DFT results

## NbN in P-6m2, Fe migration by the vacancy mechanism, on N's site, paired with a vacancy of N
PBEsol on r2SCAN geometries results
remark: not checked against measurements; activation energies built on it missed their lab check
barrier to migration parallel to the (001) plane: 3.22 eV
upper bound on the migration barrier for three-dimensional diffusion: 5.30 eV
highest transition-state energy among the impurity hops, referenced to the ground-state impurity–vacancy complex: 2.13 eV